We ran DFT (PBEsol) on GaAl3N4 in Pm (+1% biaxial strain in the (010) plane) and found that its a-axis lattice constant is 5.094 Å, its b-axis lattice constant is 3.112 Å, its unit-cell edge length c is 5.472 Å, its ρ_calc is 3.957 g/cm^3, its mean nearest-neighbour (NN) spacing is 1.905 Å and its distance from nitrogen to the closest atom in its first coordination shell is 1.893 Å. We ran PBE+D3(BJ) on VPtSSe₃ in P3m1 (+1.6% (0001) biaxial strain) and found that its a-axis lattice constant is 3.613 Å, its unit-cell edge length c is 10.36 Å, its ρ_calc is 7.300 g/cm^3, its mean nearest-neighbour (NN) spacing is 2.484 Å, its distance from platinum to the closest atom in its first coordination shell is 2.413 Å and its longest Pt bond length in the first coordination shell is 2.486 Å.